Within HSE06, Y4GeTe2S (No. 10) is found to have a theoretical band gap of 0.0 eV.